Calculated properties

tetragonal YTiSi (space group P4/nmm)
functional: DFT (r2SCAN)
energy of formation: -0.74 eV per atom

rhombohedral MgCN2 (space group R-3m), B substituting for C (B_{C})
functional: the study of a defect (r²SCAN+rVV10, against HSE06's band edges, with one trapped carrier's self-interaction removed)
defect's formation energy in mid-gap, under the growth that favours it: 0.82 eV

orthorhombic LuWN3 (space group Pbcn)
functional: DFT (r2SCAN)
theoretical band gap: 2.41 eV

Rb2BaSn2O6 (space group I4/mmm)
functional: DFT (r2SCAN)
theoretical band gap: 0.69 eV

Fe3Co2B3 (space group I-42m)
functional: DFT (r2SCAN)
bulk modulus: 228 GPa

triclinic La10Bi8O27 (space group P1)
functional: hybrid DFT (HSE06)
theoretical band gap: 2.31 eV

tetragonal BiCuI4 (space group P4122)
functional: r²SCAN+rVV10
energy of formation: -0.38 eV per atom

hexagonal TiTe (space group P63/mmc)
functional: r²SCAN+rVV10
largest atomic moment: 1.27 μB
magnetisation: 0.00 T
size of the spin polarisation at Fermi level: 0.00 %
lead of parallel spins over the best other order: -91 meV per magnetic atom